DFT results

Crystal, Symmetry, System, Theory, Remark, Result
cobalt metal (Co), P6_3/mmc, "cleavage fracture on a (0001) plane decorated with Re_Co substitutional defects, Re coverage 4.78 atoms nm⁻² or 1 per 4 primitive 1×1 cells, no net cell charge, cleavage through a 1.98 Å interlayer gap", PBEsol, -, "largest atomic magnetic moment (at a rigid opening of 2.2 Å) 1.77 μB; largest atomic magnetic moment (rigidly separated, far apart) 1.76 μB"
Rh, Fm-3m, "free-standing 0.67 nm thick (110) film, 5 atomic layers, with 9.8 F atoms/nm² adsorbed in an ordered layer on the top face", RPBE on rescaled r2SCAN geometries, functionals differ widely on its moments, largest atomic magnetic moment 0.00 μB